Computed values

formula; space group; case; functional; calculated smallest direct gap [eV]
F₃I; Cmc2₁, orthorhombic; under +3% shear between [001] and [010]; LDA; 1.646